Crystal; Space group; Theory; Result
InAcI; P-3m1; vdW-DF-cx; net magnetization 0.00 μB per atom
Ca2RuPd; Fm-3m; r2SCAN+rVV10; "ρ 6.00 g/cc; ΔE vs. competing phases 408 meV/atom; cohesion energy 3.87 eV atom⁻¹; electronic DOS g(EF) 0.62 per eV per atom"